| Formula | Case | Method | Remark | Result |
|---|---|---|---|---|
| RhCl(PF3)2 adsorbed on Rh(211) with a precoverage of 7.9 CH3 nm⁻² | cell cross-section 1.78 nm^2 | r2SCAN+rVV10//rev-vdW-DF2 | the same calculation in rev-vdW-DF2 missed its lab check on clean surfaces; the layer rearranges into a higher form than its reference, and a lower one may exist; a pose with a barely broken bond is lower; an adsorbed state may be short-lived; the search may have missed a lower arrangement of the layer; the slab's lower magnetic state isn't used | E$_{ad}$ (negative = bound) -1.61 eV |
| SiMe3Cl adsorbed on bare Si(111), with adatoms and rest atoms (2×2) | molecularly adsorbed at 0.65 per nm² | r2SCAN+rVV10 | this method missed its lab check; at best metastable, as a reacted form is lower in r2SCAN+rVV10 | energy of adsorption, negative when adsorption is favorable -0.46 eV |
| Al(CH3)2Cl adsorbed on Al/Ni-terminated NiAl(110) precovered with 3.2 CH2CHCH2 per nm² | 0.94 nm² cell | RPBE//rev-vdW-DF2 | the same calculation in rev-vdW-DF2 missed its lab check on clean surfaces | E$_{ad}$ (negative = bound) 0.52 eV; adsorption energy penalty vs. the clean surface (positive = weaker binding) 0.77 eV |
| octafluorocyclobutane adsorbed on bare wurtzite ZnO(10-10) | molecularly adsorbed at 0.75 per nm² | rev-vdW-DF2//r2SCAN+rVV10 | not checked against measurements | energy of adsorption, negative when adsorption is favorable -0.38 eV |
| (CH3)2NNH2 adsorbed on the Ir(111) surface with 1.9 preadsorbed EtCp ligands per nm² | cell cross-section 1.61 nm^2 | RPBE//rev-vdW-DF2 | the same calculation in rev-vdW-DF2 missed its lab check on clean surfaces | E$_{ad}$ (negative = bound) -0.05 eV |
| acetylacetone (enol) adsorbed on GaAs(100)-(2×2), ending in As dimers with one H each | molecularly adsorbed at 0.78 per nm² | HSE06-D3//r2SCAN+rVV10 | not checked against measurements | energy of adsorption, negative when adsorption is favorable -0.72 eV |
| CH4 adsorbed on amorphous Ta2O5 with 4.7 OH per nm² | coverage 0.79 per nm², intact | RPBE-D3//r2SCAN+rVV10 | not checked against measurements; one small patch, and a learned potential made the glass; the surface is metastable, as it has a lower form | energy of adsorption, negative when adsorption is favorable -0.29 eV |
| pyridine adsorbed on α-quartz SiO2(10-10) with 7.6 vicinal silanols per nm² | molecularly adsorbed at 0.76 per nm² | RPBE-D3//r2SCAN+rVV10 | the same calculation in r2SCAN+rVV10 missed its lab check | energy of adsorption, negative when adsorption is favorable -0.75 eV |
| C$_6$H$_6$ on Ru/Si-terminated CsCl-type RuSi(110) precovered with 14.4 Si atoms per square nanometre | surface cell area 0.97 nm² | optB88-vdW//rev-vdW-DF2 | the same calculation in rev-vdW-DF2 missed its lab check on clean surfaces | E$_{ad}$ (negative = bound) -0.64 eV |
| RuCp2 on bare Ru(10-10) | molecularly adsorbed at 1.09 per nm² | r2SCAN+rVV10 | this method missed its lab check; at best metastable, as a reacted form is lower in r2SCAN+rVV10 | energy of adsorption, negative when adsorption is favorable -1.56 eV |
| Ta(NMe2)5 adsorbed on bare Cu2O(111) | molecularly adsorbed at 0.81 per nm² | rev-vdW-DF2//r2SCAN+rVV10 | not checked against measurements | energy of adsorption, negative when adsorption is favorable -1.80 eV |
| acetic acid adsorbed on 4H-SiC(000-1), with one H on each top C atom | molecularly adsorbed at 1.02 per nm² | RPBE-D3//r2SCAN+rVV10 | not checked against measurements | energy of adsorption, negative when adsorption is favorable -0.30 eV |
| GaMe3 adsorbed on amorphous Si3N4 with 4.3 F and 4.3 NH per nm² | molecularly adsorbed at 0.86 per nm² | ωB97M-V//r2SCAN+rVV10 | not checked against measurements; one small patch, and a learned potential made the glass; the surface is metastable, as it has a lower form | energy of adsorption, negative when adsorption is favorable -0.78 eV |
| MoF6 adsorbed on bare Cu(100) | coverage 0.99 per nm², intact | r2SCAN+rVV10 | this method missed its lab check | energy of adsorption, negative when adsorption is favorable -1.96 eV |
| SiH$_3$CH$_3$ on CoSi(100) with mixed Co/Si termination and an iPr-amd precoverage of 1.3 per nm² | 1.56 nm² cell, iPr-amd: N,N'-diisopropylacetamidinate | RPBE//rev-vdW-DF2 | the same calculation in rev-vdW-DF2 missed its lab check on clean surfaces; it may split as it lands | E$_{ad}$ (negative = bound) -0.02 eV |
| NbF$_5$ adsorbate on the silicon-terminated (10-12) face of NbSi$_2$ already covered by 13.7 additional silicon atoms per square nanometer | surface cell area 1.53 nm² | rev-vdW-DF2 | this method missed its lab check on clean surfaces; a ligand has nearly left the adsorbed molecule; the layer has a lower arrangement that the search missed | E$_{ad}$ (negative = bound) -0.82 eV; adsorption energy penalty vs. the clean surface (positive = weaker binding) -0.11 eV |
| SiH$_3$CH$_3$ adsorbed on the Si-terminated (110) face of Mo$_3$Si after preadsorption of 3.7 PF$_3$ species per nm² | surface cell area 1.35 nm² | optB88-vdW//rev-vdW-DF2 | the same calculation in rev-vdW-DF2 missed its lab check on clean surfaces; the layer rearranges into a higher form than its reference, and a lower one may exist | E$_{ad}$ (negative = bound) -0.89 eV; adsorption energy penalty vs. the clean surface (positive = weaker binding) 0.41 eV |
| SiHCl$_3$/(CH$_3$)$_3$CN-covered tetragonal MoSi$_2$(112) (Si-terminated, 2.4 (CH$_3$)$_3$CN/nm²) | surface cell area 1.65 nm² | r2SCAN+rVV10//rev-vdW-DF2 | the same calculation in rev-vdW-DF2 missed its lab check on clean surfaces | E$_{ad}$ (negative = bound) -0.37 eV |
| pyridine adsorbed on fluorinated monoclinic ZrO2(001), with 7.5 bridging F per nm² | coverage 0.93 per nm², intact | ωB97M-V//r2SCAN+rVV10 | not checked against measurements | energy of adsorption, negative when adsorption is favorable -1.59 eV |
| CO adsorbed on the bare (110) facet of Nb | molecularly adsorbed at 0.81 per nm² | rev-vdW-DF2 | the same calculation in r2SCAN+rVV10 missed its lab check | energy of adsorption, negative when adsorption is favorable -2.67 eV |
| Ni(Me-amd)2 adsorbed on Ni/Si-terminated NiSi(111) precovered with 2.6 H per nm² | 1.54 nm² cell, Me-amd: N,N'-dimethylacetamidinate | optB88-vdW//rev-vdW-DF2 | the same calculation in rev-vdW-DF2 missed its lab check on clean surfaces | E$_{ad}$ (negative = bound) -4.61 eV; adsorption energy penalty vs. the clean surface (positive = weaker binding) 0.36 eV |
| Al(CH3)2Cl adsorbed on Al/Ru-terminated RuAl(110) | - | r2SCAN+rVV10//rev-vdW-DF2 | the same calculation in rev-vdW-DF2 missed its lab check; some starts fell apart, so it may be short-lived; the slab's lower magnetic state isn't used | E$_{ad}$ (negative = bound) -2.24 eV; formation energy ΔE$_f$ with respect to solid aluminum and gaseous CH$_4$, HCl and H$_2$ -2.01 eV |
| AlH3(N(CH3)3) adsorbed on Al-terminated γ-TiAl(110) precovered with 17.5 Al per nm² | surface cell area 1.37 nm² | optB88-vdW//rev-vdW-DF2 | the same calculation in rev-vdW-DF2 missed its lab check on clean surfaces | E$_{ad}$ (negative = bound) -1.29 eV; adsorption energy penalty vs. the clean surface (positive = weaker binding) 0.53 eV |
| HBr adsorbed on GaN(0001), with H on three in four of the top Ga atoms | coverage 0.95 per nm², intact | RPBE-D3//r2SCAN+rVV10 | not checked against measurements; the slab has an unscreened polarization field; at best metastable, as a reacted form is lower in r2SCAN+rVV10 | energy of adsorption, negative when adsorption is favorable -0.17 eV |
| GaMe3 adsorbed on bare GaP(110) | coverage 0.80 per nm², intact | rev-vdW-DF2//r2SCAN+rVV10 | the same calculation in r2SCAN+rVV10 missed its lab check; at best metastable, as a reacted form is lower in r2SCAN+rVV10 | energy of adsorption, negative when adsorption is favorable -0.91 eV |
| NH$_2$ adsorbed on fluorinated anatase TiO$_2$(001) with 4.7 terminal F per nm² | molecularly adsorbed at 0.78 per nm² | ωB97M-V//r2SCAN+rVV10 | not checked against measurements; the real surface's reconstruction is left out | energy of adsorption, negative when adsorption is favorable -1.02 eV |
| MoCl$_5$ on hydroxylated β-Ga$_2$O$_3$(010) with 5.8 nm⁻² terminal and 5.8 nm⁻² bridging OH | molecularly adsorbed at 0.73 per nm² | ωB97M-V//r2SCAN+rVV10 | not checked against measurements; at best metastable, as a reacted form is lower in r2SCAN+rVV10; a bond of the surface opens | energy of adsorption, negative when adsorption is favorable -2.44 eV |
| Si$_2$H$_6$/Si-terminated NiSi$_2$(111) with an Cl precoverage of 8.7 nm⁻² | surface cell area 1.15 nm² | optB88-vdW//rev-vdW-DF2 | the same calculation in rev-vdW-DF2 missed its lab check on clean surfaces; the surface itself rearranges | E$_{ad}$ (negative = bound) -0.37 eV; adsorption energy penalty vs. the clean surface (positive = weaker binding) 0.07 eV |
| cyclopentadienyltris(dimethylamino)zirconium adsorbed on the pristine Ta(110) surface | molecularly adsorbed at 0.81 per nm² | r2SCAN+rVV10 | this method missed its lab check; partly dissociated, with a bond stretched by over 18%; at best metastable, as a reacted form is lower in r2SCAN+rVV10 | energy of adsorption, negative when adsorption is favorable -4.71 eV |
| CH3 adsorbed on Al/Ir-terminated IrAl(110) precovered with 9.8 F per nm² | 1.02 nm² cell | r2SCAN+rVV10//rev-vdW-DF2 | the same calculation in rev-vdW-DF2 missed its lab check on clean surfaces; the surface itself rearranges; the layer rearranges into a higher form than its reference, and a lower one may exist; an adsorbed state may be short-lived; the layer has a lower arrangement that the search missed; the search may have missed a lower arrangement of the layer; may include a further rebuilding of the surface | E$_{ad}$ (negative = bound) -2.03 eV; adsorption energy penalty vs. the clean surface (positive = weaker binding) -0.11 eV |
| Si3H8 adsorbed on Si-terminated CoSi2(111) precovered with 2.7 Me-amd per nm² | 1.49 nm² cell, Me-amd: N,N'-dimethylacetamidinate | optB88-vdW//rev-vdW-DF2 | the same calculation in rev-vdW-DF2 missed its lab check on clean surfaces; the layer has a lower arrangement that the search missed | E$_{ad}$ (negative = bound) -0.69 eV |
| Si$_2$H$_6$ on Mo(110) in the presence of preadsorbed acac (2.3 ligands/nm²) | 1.75 nm² cell, acac: acetylacetonate | r2SCAN+rVV10//rev-vdW-DF2 | the same calculation in rev-vdW-DF2 missed its lab check on clean surfaces; it may split as it lands; the layer has a lower arrangement that the search missed | E$_{ad}$ (negative = bound) -2.02 eV |